Computed values

Ag segregated to the coincidence interface between Ru(0001) and O-terminated alpha-quartz SiO2(0001) (most stable site, one solute atom per 0.82 nm², matched at 13:4 surface cells, rotated by 13.9°, SiO2 strained by -0.9% and -0.9%) was studied in DFT (r2SCAN) (remark: an idealized interface, with no sites tried inside the SiO2), where its minimum Ag-O distance from the solute equals 2.62 Å, its minimum Ag-Ru distance from the solute equals 2.75 Å, its minimum Ag-Si distance from the solute equals 3.34 Å, its Bader charge of the Ag solute equals 0.19 e and its volume of the Voronoi polyhedron around the Ag solute equals 16.0 Å^3.